Calculated properties

We ran r²SCAN+rVV10 on C10H9ClN2O4 (Pc) and found that its effective mass of electrons is 12.00 m₀.
We ran r2SCAN on Ba<sub>2</sub>CuIrO<sub>6</sub> (No. 139) and found that its density of states effective mass for electrons is 2.8 m₀, its N<sub>c</sub> at 300 K is 1.2e+20 per cm³, its E(next same-spin CB) − E(lowest CB) is 0.13 eV, its effective mass of a hole (m*<sub>h</sub>) is 5.2 m₀, its density of states effective mass of holes is 8.9 m₀ and its valence band effective density of states N<sub>v</sub> at 300 K is 6.7e+20 per cm³.
We ran r2SCAN on SmCuSn (P63/mmc) and found that its dip position in the reflection spectrum is 460 nm and its reflectance at the dip is 32 %.
When Ag2O(SO4) (C2/m) is calculated with r2SCAN, the average net Bader charge per Ag atom is 1.06 e, the average net Bader charge per S atom is 4.04 e and the average net Bader charge per O atom is -1.23 e.